Computed values

According to rev-vdW-DF2, LiTlBr2Cl2 (Cm) has a volume of 26.2 Å³ per atom.
According to M11-L, Ti2MoSi2 (P4/mbm) has a density of states within about 0.2 eV of the Fermi level of 0.413 states/eV per atom.
According to AM05, NaAgI6 (P-1) (+0.75% biaxial strain in the (001) plane) (remark: doubtful: it relaxed to a cell whose proportions differ from the given one's by over 8%) has a volume of 40.8 Å³ per atom.
At the LDA level, 1T-stannic selenide (-0.75% biaxial strain in the (10-10) plane) (remark: doubtful) shows a hole mass (harmonic mean over directions) of 0.408 m_e.